First-principles data

formula & space group & functional & result \\
\hline
CoPtTe4 & C2/m & r2SCAN+rVV10 & plasma frequency 3.98 eV; rms Fermi velocity 7.28 ×10⁵ m/s; resistivity times mean free path 24.1 ×10⁻¹⁶ Ω m²; lowest plasma frequency 3.11 eV; highest plasma frequency 4.49 eV; resistivity times mean free path along best axis 19.0 ×10⁻¹⁶ Ω m² \\
LaScIr$_{2}$Al & I-4m2, no. 119 & r²SCAN & plasma frequency 3.76 eV; rms Fermi velocity 4.17 ×10⁵ m/s; resistivity times mean free path 15.9 ×10⁻¹⁶ Ω m²; lowest plasma frequency 3.60 eV; highest plasma frequency 3.84 eV; resistivity times mean free path along best axis 15.2 ×10⁻¹⁶ Ω m² \\
platinum monogermanide (PtGe) & C2/m, no. 12 & r²SCAN & plasma frequency 5.44 eV; rms Fermi velocity 7.83 ×10⁵ m/s; resistivity times mean free path 14.1 ×10⁻¹⁶ Ω m²; lowest plasma frequency 3.65 eV; highest plasma frequency 6.22 eV; resistivity times mean free path along best axis 11.1 ×10⁻¹⁶ Ω m² \\
Sr$_{3}$Pd$_{7}$Sb$_{2}$ & P2/m, no. 10 & r²SCAN & plasma frequency 3.20 eV; rms Fermi velocity 5.01 ×10⁵ m/s; resistivity times mean free path 25.6 ×10⁻¹⁶ Ω m²; lowest plasma frequency 2.52 eV; highest plasma frequency 3.52 eV; resistivity times mean free path along best axis 21.3 ×10⁻¹⁶ Ω m² \\
PdGaSi & F-43m, no. 216 & r²SCAN & plasma frequency 7.44 eV; rms Fermi velocity 11.1 ×10⁵ m/s; resistivity times mean free path 10.3 ×10⁻¹⁶ Ω m² \\
Sr$_{2}$BiSe$_{4}$ & Pbam, no. 55 & r2SCAN+rVV10 & plasma frequency 1.98 eV; rms Fermi velocity 2.68 ×10⁵ m/s; resistivity times mean free path 41.2 ×10⁻¹⁶ Ω m²; lowest plasma frequency 1.50 eV; highest plasma frequency 2.49 eV; resistivity times mean free path along best axis 29.1 ×10⁻¹⁶ Ω m² \\
Ni$_{2}$AlSi & P4/mmm, no. 123 & r²SCAN & plasma frequency 6.30 eV; rms Fermi velocity 8.59 ×10⁵ m/s; resistivity times mean free path 10.8 ×10⁻¹⁶ Ω m²; lowest plasma frequency 5.34 eV; highest plasma frequency 6.72 eV; resistivity times mean free path along best axis 9.41 ×10⁻¹⁶ Ω m² \\
Ni$_{12}$AlSb$_{3}$ & P4/mmm, no. 123 & r²SCAN & plasma frequency 2.59 eV; rms Fermi velocity 2.41 ×10⁵ m/s; resistivity times mean free path 18.8 ×10⁻¹⁶ Ω m²; lowest plasma frequency 1.78 eV; highest plasma frequency 2.92 eV; resistivity times mean free path along best axis 14.9 ×10⁻¹⁶ Ω m² \\
ScMnPt$_{2}$ & Pmmm, no. 47 & r²SCAN & plasma frequency 5.31 eV; rms Fermi velocity 7.18 ×10⁵ m/s; resistivity times mean free path 13.3 ×10⁻¹⁶ Ω m²; lowest plasma frequency 3.17 eV; highest plasma frequency 6.18 eV; resistivity times mean free path along best axis 9.98 ×10⁻¹⁶ Ω m² \\
Y$_{6}$P$_{5}$Br & C2/m, no. 12 & r²SCAN & plasma frequency 3.85 eV; rms Fermi velocity 6.96 ×10⁵ m/s; resistivity times mean free path 23.8 ×10⁻¹⁶ Ω m²; lowest plasma frequency 3.64 eV; highest plasma frequency 4.03 eV; resistivity times mean free path along best axis 21.5 ×10⁻¹⁶ Ω m² \\
SrCu$_{2}$AlSi & Imm2, no. 44 & r²SCAN & plasma frequency 5.04 eV; rms Fermi velocity 6.94 ×10⁵ m/s; resistivity times mean free path 14.4 ×10⁻¹⁶ Ω m²; lowest plasma frequency 4.38 eV; highest plasma frequency 5.80 eV; resistivity times mean free path along best axis 12.9 ×10⁻¹⁶ Ω m² \\
ZrVAl & Amm2, no. 38 & r²SCAN & plasma frequency 1.41 eV; rms Fermi velocity 1.35 ×10⁵ m/s; resistivity times mean free path 36.5 ×10⁻¹⁶ Ω m²; lowest plasma frequency 1.18 eV; highest plasma frequency 1.73 eV; resistivity times mean free path along best axis 25.6 ×10⁻¹⁶ Ω m² \\